Crystal  Case  Method  Remark  Activation barrier [eV]  Reverse barrier [eV]
unpassivated Rh(111) surface  reaction OH* → O* + H* (ligand's decomposition on a metal; following H2O → OH* + H), 0.99 nm² surface cell  RPBE//r2SCAN+rVV10  its electronic state is in doubt; r2SCAN+rVV10's magnetism here may be an artefact  1.02  1.22